Computed values

[r²SCAN molecular dynamics] Cl-terminated Si(100)-(2×1) (initially one Cl per dimer atom) with 3.4 Cl atoms per nm² replaced by F, recoil ejection of SiF from the surface, kick along the outward normal to the group SiF as a whole, which has 3 Si-Si bonds to the surface and whose Si lies 1.93 Å below the highest atom, 1.18 nm² cell at 0 K, one trajectory after a recoil of 8.091 eV: m(SiF) within the atomic spheres at t = 112.05 fs = 0.19 μB, m(SiF) within the atomic spheres at t = 141.48 fs = 0.22 μB
[ωB97M-V without VV10//ωB97X-D3(BJ)] gaseous IrH, name: iridium monohydride (remark: not checked against measurements): isotropic static electronic polarizability = 6.02 Å3
[PBEsol on r²SCAN geometries] Cu atom inserted into amorphous TaC, relaxed from the largest voids, mean over sites (remark: not checked against measurements; a learned potential made the glass; the glass settled further at some sites): E_sol (ref. bulk Cu) = -0.34 eV
[LAK on r²SCAN geometries] gallium zinc oxide (amorphous, 1 Ga per 2 Zn), O vacancy (charge +1; the missing O was bonded to 1 Ga and 2 Zn; nearest metals Zn at 1.6 Å, Ga at 1.8 Å, Zn at 2.4 Å, Ga at 3.2 Å and Zn at 3.4 Å) (remark: not checked against measurements; a learned potential made the glass; this form is never the stable one in HSE06): second-moment width √M_2 of the full In, Ga and H ESR hyperfine envelope = 55.1 mT, square root of the second central moment of the full EPR spectrum due to In, Ga and H hyperfine interactions without the nucleus contributing most = 1.1 mT, unpaired-spin participation ratio relative to the cell size (about 160 atoms) = 0.051
[transition-state theory on ωB97M-V//r²SCAN+rVV10] hydroxylated monoclinic ZrO2 (-111) surface with a bridging OH density of 4.5 nm⁻², pyridine adsorbed, 1.33 nm² cell, gas at 10 Pa (remark: not checked against measurements; includes a rearrangement of the surface): log10 of the fractional coverage of physisorbed or chemisorbed intact molecules in equilibrium with the gas at 250 °C, not counting reactions = -1.7
[r²SCAN+rVV10] (La, P)-codoped t-HfO2 (P42/nmc) with dopants on 9.38% and 9.38% of cation sites, respectively, stress-free, one quasi-random Hf26La3P3O64 cell (remark: the tetragonal cell is distorted, and is tetragonal only on average): Z*(La), mean = 4.26 e, Z*(Hf), mean = 5.18 e, Z*(P), mean = 4.10 e, Z*(O), mean = -2.50 e
[r²SCAN+rVV10] bare anatase TiO2(101), reaction Ti* + Hhfac(g) → Ti(hfac)* + H* (on O) at a top Ti atom (originally bonded to 5 O), 1.55 nm² cell (remark: not checked against measurements): reaction energy ΔE for taking up the ligand = -1.53 eV
[transition-state theory on optB88-vdW//r²SCAN+rVV10] clean ruthenium (0001) surface, H2O adsorbed on a full inhibitor layer of butylamine (bound by BuNH2 → C4H10N* + ½ H2; 2.5 per nm²), 1.57 nm² cell (remark: r2SCAN+rVV10 missed its lab check on layers' densities and losses): Arrhenius activation energy E_a,des for desorption of the intact molecule, T = 250 °C = 0.57 eV, log10 of the molecular desorption rate constant in s⁻¹ at 150 °C = 8.3, log10 of the molecular desorption rate constant in s⁻¹ at 250 °C = 9.6, log10 of the molecular desorption rate constant in s⁻¹ at 350 °C = 10.4, log10 of the molecular desorption rate constant in s⁻¹ at 450 °C = 11.0
[r²SCAN+rVV10] clean GaAs(001)-c(4×4)α, neutral Si atom on Ga's site, 1.28 nm² cell (remark: this method missed its lab check; the reference has a trapped carrier, so it depends on that one's depth): surface-layer segregation energy, referenced to the ninth layer, negative if favourable = -0.42 eV, segregation energy from the ninth atomic layer to the third atomic layer (negative if favourable) = -0.73 eV, segregation energy from the ninth atomic layer to the fifth atomic layer (negative if favourable) = -0.33 eV, segregation energy from the ninth atomic layer to the seventh atomic layer (negative if favourable) = -0.18 eV
[ωB97X-D3(BJ)] gaseous Al(OEt)2, name: diethoxoaluminium: minimum Al–O distance between central atom and ligand = 1.693 Å, longest Al(center)–O(ligand) distance = 1.698 Å, O–Al–O angle = 118 degrees
[LAK ΔSCF on r²SCAN geometries] amorphous In-Ga-Zn oxide (In:Ga:Zn = 2:1:2), Zn atom (neighbours O at 1.92, 1.92, 2.02 and 2.09 Å; nearest metal Zn at 2.98 Å; 2.65 Å from the defect) at interstitial H (charge +1; as a hydroxyl; nearest metals In at 2.6 Å, Zn at 2.7 Å, In at 2.7 Å, In at 2.7 Å and In at 2.8 Å) (remark: not checked against measurements; a learned potential made the glass; without the cell's charged background, about 0.2 eV higher per unit of positive charge): Zn 2p XPS binding energy shift vs. the mean over Zn atoms in the defect-free film = 0.15 eV
[ωB97M-V//PBE0-D3(BJ)] gas-phase reaction MoO2H2 → MoO2H + H (remark: not checked against measurements): reaction enthalpy for bond cleavage at 298 K = 294.9 kJ/mol, Gibbs free energy of reaction at 298 K and 1 bar = 258 kJ/mol, Gibbs free energy of reaction at 500 K and 1 bar = 233 kJ/mol, Gibbs free energy of reaction at 700 K and 1 bar = 206 kJ/mol
[rev-vdW-DF2] reaction SiH2* → SiH* + H* on Si-terminated ZrSi2(021) (axes c < a < b): Si-H bond length in the transition state (breaking bond) = 2.05 Å, transition-state imaginary-mode wavenumber with immobile slab atoms, sign dropped = 753 cm⁻¹, net Bader charge of the adsorbate at the transition state = -0.48 e, ΔZPE‡ (forward) = -0.08 eV
[r²SCAN] wurtzite gallium mononitride (P63mc), Ca–H complex (Ca_Ga–H_i), charge 0, Cs symmetry, local vibrational mode: the 4th highest of 4, mostly of atoms other than the defect's H, in a phonon gap (remark: its lab check passed, but had no case like this): deuterium isotopic shift Δν in the harmonic approximation (D substituted for the defect H) = -11.1 cm⁻¹, ratio of harmonic wavenumbers before and after replacing the H atom in the defect with deuterium = 1.022, ν_harm(¹⁵N) − ν_harm(¹⁴N) for substitution of one N at a distance of 1.02 Å from the defect H = -11.6 cm⁻¹
[transition-state theory on r²SCAN-D4//PBE0-D3(BJ)] gas-phase reaction Ni(dmap)2 + H2 → NiH(dmap) + Hdmap, dmap: 1-dimethylamino-2-propoxo (remark: not checked against measurements; the saddle lies below the separated products; a ground state's spin is unsure; the products need a change of spin; oxidative addition wasn't searched): log10 of the pseudo-first-order rate coefficient (s⁻¹) at 200 °C under 100 Pa of the co-reactant = -9.1, log10 of the pseudo-first-order rate coefficient (s⁻¹) at 300 °C under 100 Pa of the co-reactant = -6.8, log10 of the pseudo-first-order rate coefficient (s⁻¹) at 400 °C under 100 Pa of the co-reactant = -5.2
[r²SCAN+rVV10] hydrogenated amorphous silicon carbide (SiC:H) with 42% H (modelled as Si40C44H60), one H2O molecule, at one cell's bottleneck, in a ring of 9 Si and 9 C atoms, centred 1.56 Å from the nearest atom of the undisturbed glass, closest contact H to H 1.46 Å, at the transition state (remark: the glass is a bond-switching model; a lower path may be missing): sum of the net Bader charges of the molecule's atoms = -0.03 e, longest intramolecular bond length = 0.979 Å, Δr_max of the host atoms = 0.24 Å, energy cost of deforming the glass = 0.40 eV